Calculated properties

When a neutral Mo-on-Nb antisite in TaNbMo4P6 in P-6m2 (48-atom cell) is calculated with PBEsol, the DOS within ~0.4 eV of E_F is 0.420 states/eV per atom. We ran HSE06 on a neutral Br vacancy (VBr) (site 2 of 2) in WTlOBr4 in C2/m (simulation box of 28 atoms) and found that its DOS within ~0.4 eV of E_F is 0.407 states/eV per atom. We ran PBEsol on a neutral Co vacancy (VCo) in CoPd6Zn in P4/mmm (simulation box of 32 atoms) and found that its DOS within ~0.4 eV of E_F is 1.108 states/eV per atom, its spin polarisation in the vicinity of the Fermi level is -25.57 %, its total spin moment m_s of the cell is 9.112 μB and its maximum site-projected spin moment is 2.085 μB. We ran r²SCAN+rVV10 on Te-site Bi (BiTe) (site 3 of 3) in TiPt2Se3Te3 in P3m1 (substitution level 1/12) (remark: doubtful: the cells may be in different spin or electronic states, so their differences needn't come from the stated change) and found that its DOS within ~0.4 eV of E_F is 0.395 states/eV per atom, its spin polarisation in the vicinity of the Fermi level is 29.81 %, its total spin moment m_s of the cell is 1.317 μB and its maximum site-projected spin moment is 0.488 μB. When CrRh7 in Fm-3m is calculated with HSE06, the DOS within ~0.4 eV of E_F is 0.757 states/eV per atom, the spin polarisation in the vicinity of the Fermi level is 11.37 % and the maximum site-projected spin moment is 3.365 μB. We ran vdW-DF3-opt2 on Rh and found that its DOS within ~0.4 eV of E_F is 1.408 states/eV per atom. We ran BEEF-vdW on Ga-site Cd (CdGa) in BaZn3Ga4 in P4/mmm (substitution level 1/16) and found that its DOS within ~0.4 eV of E_F is 0.408 states/eV per atom. When Au3Ag3In2 in P3m1 is calculated with r²SCAN, the DOS within ~0.4 eV of E_F is 0.312 states/eV per atom.